Calculated properties

Q: What does RPBE give for a regular Ge-Ge bond near the interface of nitrided GeO2 on Ge(001) (1.1 Å into the Ge from interface 2, total charge 0, reaction: among the atoms of Ge-Ge + NH3, a step that breaks Ge-N, Ge-Ge and N-H and forms Ge-H, Ge-H, Ge-O and Ge-N) (remark: one path at one site in one model; an end point may not be fully relaxed; the path dips below its start; not checked against measurements)?
A: The energy of the reaction-path starting point relative to the neutral site and NH3 at infinite separation is 1.37 eV.